Computed values

According to LAK on r2SCAN geometries, an In atom (neighbours O at 2.05, 2.30, 2.33 and 2.35 Å; nearest metal In at 3.22 Å; 2.09 Å from the defect) with the most spin in its sphere at an O vacancy (charge +1; the missing O was bonded to 3 In; nearest metals In at 2.1 Å, In at 2.3 Å, In at 2.4 Å, Ga at 3.6 Å and Zn at 3.7 Å) in a-InGaZnO4 (low density, 5.53 g/cc) (remark: a learned potential made the glass; this form is never the stable one in HSE06) has a s-like net spin within the atom's PAW radius of 0.171 electrons, a p-electron spin moment of the atom within its PAW sphere of 0.063 electrons and a nd↑ − nd↓ in the atom's PAW sphere of -0.007 electrons.